Calculated properties

trigonal FePtCo (P3m1, No. 156)
functional: DFT-PBE
net moment: 1.59 μB per atom

rhombohedral NaGaSSe (R3m, No. 160)
functional: rev-vdW-DF2
volume: 20.4 Å³ per atom

trigonal ordered Hg0.5Zn0.5S0.75Se0.25 (P3m1, No. 156)
functional: DFT-PBE
volume: 24.4 Å³ per atom

orthorhombic Ga2OTeI2 (Pmm2, No. 25)
functional: DFT-PBEsol
remark: doubtful: it includes the strain energy of another functional's geometry
energy of formation: -0.58 eV per atom